DFT results

[r2SCAN+rVV10] bare AlN(10-10) slab, etch step SF4(g) → 2 F (each on 1 Al) + SF2 (on 1 N) (SF4 breaking its S-F bond), cell area 0.93 nm² (remark: not checked against measurements; no saddle was found): activation barrier (from the start of the path) = 0.00 eV
[r2SCAN+rVV10] Si(001)-(2×1)-Cl surface, reaction SiH2(g) + Cl* → SiH2Cl* (insertion in a surface bond) at a surface Si atom, 2.36 nm² supercell (remark: not checked against measurements; no saddle was found): activation barrier (from the start of the path) = 0.00 eV
[RPBE//r2SCAN+rVV10] Cl-terminated Si(001)-(2×1) with one subsurface C atom directly below the reaction site, reaction H(g) + Cl* → HCl(g) (abstraction by a radical) at a surface Si atom, 2.36 nm² supercell (remark: r2SCAN+rVV10 missed its lab check on barriers): activation barrier (from the adsorbed state) = 0.22 eV, transition-state energy (relative to the separated reactants) = 0.29 eV, reverse barrier (from the adsorbed products) = 1.03 eV, overall barrier (largest rise from any state to a later one, desorption included) = 0.29 eV
[ωB97M-V//r2SCAN+rVV10 with a CCSD(T) cluster correction] amorphous SiO2 surface bearing 4.1 OH per square nanometre, etch step (*O)SiF3 + HF(g) + HF(g) → *OH + HF(g) + SiF4(g) (HF breaking the last Si-O back bond, with a second HF as the proton's relay; once the site has reacted with 2 HF), Si site, starting bonds (Å): F 1.56, F 1.57, F 1.57, O 1.60, cell 1.45 nm² (remark: r2SCAN+rVV10 missed its lab check on barriers; a higher saddle may lie on the way; one patch of a glass that a learned potential made; one site of one small amorphous model; the surface is metastable, as it has a lower form): activation barrier (from the adsorbed state) = 1.12 eV, transition-state energy (relative to the separated reactants) = 0.25 eV, reverse barrier (from the adsorbed products) = 0.97 eV
[r2SCAN+rVV10] Mo (110), bare, reaction [CHO2]* + MoCl5 → Cl* + [CHO2]MoCl4* at a full inhibitor layer of HCOOH (bound by HCOOH → CHO2* + ½ H2; 7.2 per nm²), surface cell area 1.54 nm² (remark: not checked against measurements; from a constrained structure, not a true saddle; the adsorbed precursor is ionized, so this holds only at about one per cell; the constraint may raise the top): activation barrier (from the adsorbed state) = 0.94 eV
[optB88-vdW//r2SCAN+rVV10] wurtzite CoO(0001) with 5.7 bridging OH per nm² (a model of cobalt's native oxide), reaction MoO2Cl2 → MoO2Cl* + Cl*, 1.40 nm² cell (remark: r2SCAN+rVV10 missed its lab check on barriers; includes a rearrangement of the surface; other bonds change too; this method nearly closes the oxide's gap): activation barrier (from the adsorbed state) = 0.57 eV
[HSE06-D3(BJ)//r2SCAN+rVV10 with a ωB97M-V cluster correction] β-Si3N4(0001) with 6.0 NH2 and 6.0 NH per nm², etch step (*N)2(*NH)SiF + H2S(g) → (*N)2SiF(SH)···*NH2 (H2S adding across the Si-N back bond (to *NH)), 1.50 nm² cell (remark: r2SCAN+rVV10 missed its lab check on barriers): activation barrier (from the adsorbed state) = 1.42 eV, transition-state energy (relative to the separated reactants) = 1.11 eV, reverse barrier (from an intermediate) = 0.82 eV, overall barrier (largest rise from any state to a later one) = 1.42 eV
[RPBE//r2SCAN+rVV10] HfF4(100) with one added HfF4 unit, ligand transfer F* + Hhfac → hfac* + HF, which hands hfac to the added Hf atom (originally bonded to 6 F), 1.52 nm² supercell (remark: r2SCAN+rVV10 missed its lab check on barriers; a lower path may exist): activation barrier (from the adsorbed state) = 0.96 eV, transition-state energy (relative to the separated reactants) = 0.95 eV, reverse barrier (from the adsorbed products) = -0.25 eV
[rev-vdW-DF2//r2SCAN+rVV10] clean mixed-dimer InP(001)-(2×4) surface, reaction Sb(CH3)3(g) → Sb(CH3)2* + CH3* (dissociative adsorption; Sb(CH3)2 goes to the In atom and CH3 to the P atom) at the two atoms of one dimer (bare In and bare P), 2.77 nm² supercell (remark: r2SCAN+rVV10 missed its lab check on barriers): activation barrier (from the adsorbed state) = 2.25 eV, transition-state energy (relative to the separated reactants) = 1.58 eV, reverse barrier = 2.64 eV
[HSE06-D3(BJ)//r2SCAN+rVV10] a-HfO2 slab with 6.7 surface OH per nm², reaction C2H5S* → C2H4 + S* + H* at a full inhibitor layer of ethanethiol (bound by EtSH + OH* → C2H5S* + H2O; 3.3 per nm²), surface cell area 1.19 nm² (remark: r2SCAN+rVV10 missed its lab check on layers' densities and losses; one patch of a glass that a learned potential made; the reference surface relaxed to a lower form): activation barrier = 2.18 eV, reaction energy (to the adsorbed products) = 1.32 eV, reaction energy (to the separated products) = 1.82 eV, desorption energy of the gaseous product = 0.50 eV
[HSE06-D3(BJ)//r2SCAN+rVV10] otherwise bare Si(001)-(2×1), reaction SiH2* → SiH* + H* (decomposition of an adsorbed fragment; the group's H moves to a surface Si atom that is two bonds from its site) bridging the two atoms of one dimer (Ge and Ge), 2.36 nm² supercell (remark: r2SCAN+rVV10 missed its lab check on barriers; the path was followed in a higher electronic state): activation barrier = 1.10 eV, reverse barrier = 1.07 eV
[r2SCAN+rVV10] clean AlN(10-10), reaction Be (adatom) + Al (top layer) → Be (top layer) + Al (adatom) (an adatom's exchange into the top layer), 1.23 nm² cell (remark: not checked against measurements): activation barrier = 1.18 eV, reverse barrier = 1.70 eV
[RPBE//r2SCAN+rVV10] Ge(001)-2×1:H (otherwise fully H-covered) at −3.0% in-plane strain, reaction Cl* + H* → HCl(g) (recombinative desorption) at the two atoms of one dimer (Ge-Cl and Ge-H), 2.41 nm² supercell (remark: r2SCAN+rVV10 missed its lab check on barriers): activation barrier = 1.50 eV, reverse barrier (from the adsorbed products) = 0.10 eV, overall barrier (largest rise from any state to a later one, desorption included) = 1.50 eV
[HSE06-D3(BJ)//r2SCAN+rVV10] a-Al2O3 slab with 7.2 surface OH per nm², reaction O-H* + AsH3 → O-AsH2* + H2, surface cell area 1.11 nm² (remark: r2SCAN+rVV10 missed its lab check on barriers; a lower path may exist; one patch of a glass that a learned potential made; the slab has a lower form): activation barrier (from the adsorbed state) = 2.08 eV, transition-state energy (relative to the separated reactants) = 1.60 eV
[RPBE//r2SCAN+rVV10] adsorbate-free Si(001)-(2×1), reaction GeH4(g) → GeH3* + H* (dissociative adsorption; GeH3 goes to the Ga atom and H to the Si atom) at the two atoms of one dimer (bare Si and bare Ga), 2.36 nm² supercell (remark: r2SCAN+rVV10 missed its lab check on barriers): activation barrier (from the adsorbed state) = 0.48 eV, transition-state energy (relative to the separated reactants) = 0.53 eV, reverse barrier = 1.64 eV, overall barrier (largest rise from any state to a later one) = 0.53 eV
[optB88-vdW//r2SCAN+rVV10] W (110), bare, reaction C4H12NSi* + H2 → C4H13NSi + H* at a full inhibitor layer of bis(dimethylamino)dimethylsilane (bound by SiMe2(NMe2)2 → SiC4H12N* + C2H6N*; 1.3 per nm²), surface cell area 1.48 nm² (remark: r2SCAN+rVV10 missed its lab check on layers' densities and losses; the products lie above the transition state; the saddle covers only an earlier part of the step; the saddle may be that of another motion): activation barrier (from the adsorbed state) = 0.24 eV, transition-state energy (relative to the separated reactants) = 0.17 eV